Formula, Space group, Functional, Calculated smallest direct gap [eV]
HfSiO4, Cmmm, r2SCAN, 2.459